Hf$_3$ZrAs$_2$P$_2$ (P3m1); r²SCAN; band centre from the Fermi level (filled shells, As 4p): -3.56 eV; electrons per atom (filled shells, P 3p): 3.7; band centre from the Fermi level (filled shells, P 3p): -4.53 eV
La4SbAsSe2 (P2/m); r2SCAN+rVV10; band centre from the Fermi level (filled shells, Sb 5p): -2.38 eV; electrons per atom (filled shells, As 4s): 1.5; band centre from the Fermi level (filled shells, As 4s): -10.55 eV; electrons per atom (filled shells, As 4p): 3.8; band centre from the Fermi level (filled shells, As 4p): -2.56 eV; electrons per atom (filled shells, Se 4p): 4.5